DFT results

Pb₃Sb₂Te₆ (C2/m) / r2SCAN+rVV10 / volume: 35.0 A^3/atom
NaCa3Ag2O6 (Cm) / r2SCAN+rVV10, from the optical spectrum / Drude plasma energy ħω_p: 3.10 eV
ThBiSb (I4/mmm) / phonons alone in r2SCAN, at 300 K / mean free path of conduction electrons at room temperature with the r2SCAN meta-GGA: 16.7 nm
Pt4Ag5 (I4/mmm) / r²SCAN / volume: 16.2 A^3/atom
lithium dihydrogen phosphate (LiH₂PO₄) (Cc) / r²SCAN / ε(0): 5.4
Na₂SrTa₂O₇ (I4/mmm) / r²SCAN / computed energy band gap: 2.61 eV
indium selenide chloride (InSeCl) (R3m) / r2SCAN+rVV10 / net spin moment: 0.00 μB/atom
CsHoCdTe₃ (Cmcm), element: Cs / PBEsol, harmonic / PBEsol frequency of the lowest zone-center optical mode (imaginary given as negative): 26 1/cm / PBEsol wavenumber of the highest mode at q = 0 with no LO-TO correction: 167 1/cm / lowest phonon frequency at cell-doubling q-points (PBEsol, negative if imaginary): 13 1/cm / most negative imaginary-mode wavenumber calculated with the PBEsol functional (0 if none): 0 1/cm / maximum phonon frequency (PBEsol): 171 1/cm / ⟨ω_ph⟩ from PBEsol: 86 1/cm
MgGa₂As₃H₃Se (Cmc2₁) / r²SCAN / E_f: -0.34 eV atom⁻¹
BaCuBiSb (I4/mmm) / r²SCAN / volume: 30.2 A^3/atom
KCaRh₄As₄ (Cmmm) / r²SCAN / fraction of incident solar radiation absorbed by a flat surface: 52 % / LSPR quality factor −ε′/ε″ (λ = 633 nm): 0.00 / reflectance R at λ = 633 nm: 42 % / visible light transmission (VLT) at 10 nm film thickness: 30 % / variation of reflectance R with polarisation at 633 nm: 1 points / intermediate-to-maximum principal plasma frequency ratio: 0.87
AgAlI₄ (Cmcm) / r2SCAN+rVV10 / theoretical density: 4.91 g cm⁻³ / formation energy with respect to competing phases: 33 meV atom⁻¹ / cohesive energy: 2.70 eV atom⁻¹